* B20 PtGa, (110) surface: DFT (r2SCAN) WF 4.80 eV
* Ti$_2$VMo$_2$ (space group R$\bar{3}$m), (10$\bar{1}$4) surface: DFT (PBEsol) WF 3.63 eV
* PrMg$_8$Zn$_4$ (space group I4/mmm), (001) surface: DFT (r2SCAN) WF 3.86 eV
* Cu$_4$ZnAl$_5$ (space group P$\bar{3}$m1), (01$\bar{1}$4) surface: DFT (r2SCAN) WF 4.71 eV
* TiTa$_5$C$_6$ (space group C2/m), (10$\bar{1}$) surface: DFT (r2SCAN) WF 3.54 eV
* YSc$_2$Mg$_2$ (space group Cmcm), (151) surface: DFT (r2SCAN) WF 3.59 eV
* V$_2$Mo$_{13}$ (space group P$\bar{1}$), (113) surface: DFT (r2SCAN) WF 4.54 eV
* Hf$_2$NiP (space group P2$_1$/m), (012) surface, nonmagnetic calculation: DFT (r2SCAN) WF 3.78 eV
* Pr$_2$CuGa$_3$ (space group P6/mmm), (10$\bar{1}$1) surface: DFT (r2SCAN) WF 2.93 eV
* BaFe2Al9 (space group P6/mmm), (30-31) surface: DFT (r2SCAN) WF 3.68 eV
* Li$_2$PdSb (space group F$\bar{4}$3m), (110) surface: r2SCAN+rVV10 WF 4.18 eV
* Ti$_5$VRh$_6$ (space group Immm), (100) surface: DFT-LDA WF 4.64 eV